DFT results

We ran DFT (r2SCAN) on BeZn3Te4 (space group P-43m) and found that its energy relative to the composition-weighted average of ZnTe and BeTe in their F-43m forms is 12.33 meV/atom.

When tetragonal BeZnTe2 (space group P-4m2, tetragonal) is calculated with RPA@r²SCAN, the energy relative to the composition-weighted average of ZnTe and BeTe in their F-43m forms is 22.03 meV/atom.